DFT results

At the rev-vdW-DF2 level, an ordered monolayer of the thiol C4H10S (R-SH → RS* + ½ H2, R = butyl) on bare Cu(111) (5.21 molecules per nm², 2 per cell) (remark: not checked against measurements) shows a work function of the bare surface of 5.07 eV. According to optB88-vdW on rev-vdW-DF2 geometries, an ordered monolayer of the phosphonic acid C6H6F9O3P (R-PO(OH)2 → RPO3H* + ½ H2, R = 1H,1H,2H,2H-perfluorohexyl) on pristine (110) facet of Mo (grafting density 2.86 molecules/nm², 1 per simulation cell) (remark: not checked against measurements; noisy by about 0.05 eV) has a work function of the bare surface of 4.84 eV. At the optB88-vdW on rev-vdW-DF2 geometries level, an ordered monolayer of the phosphonic acid C12H11O3P (R-PO(OH)2 → RPO3H* + ½ H2, R = biphenyl-4-yl) on pristine (110) facet of W (grafting density 3.54 molecules/nm², 1 per simulation cell) (remark: not checked against measurements; noisy by about 0.05 eV) shows a work function of the bare surface of 5.06 eV.